Simulation summary

rhombohedral PdRhF$_6$ in R-3; DFT (r2SCAN); average atomic basin volume of palladium from Bader analysis: 12.7 Å^3; average atomic basin volume of rhodium from Bader analysis: 11.2 Å^3; average atomic basin volume of fluorine from Bader analysis: 12.3 Å^3